1. Zr(OiPr)4 adsorbed on α-cristobalite SiO2(101) with 4.9 single silanols per nm², coverage 0.61 per nm², reacted: ZrC12H29O4 (with H from the surface, on O): RPBE-D3//r2SCAN+rVV10 (remark: the same calculation in r2SCAN+rVV10 missed its lab check; counts from the monomer, though the vapour can be largely dimers; other products may be lower) reactive adsorption energy from the gas (negative if exothermic) -1.68 eV
2. Si(100)-(2×1) with one OH and one H on each dimer (OH all on the same side of the row) and adsorbed CF3COOH, coverage 0.85 per nm², reacted: 1 of its O on 1 Si, 1 of its C on 1 Si, inserted into a surface bond, and in the surface 1 Si-Si bond opened: ωB97M-V//r2SCAN+rVV10 (remark: not checked against measurements; other products may be lower) reactive adsorption energy from the gas (negative if exothermic) -1.68 eV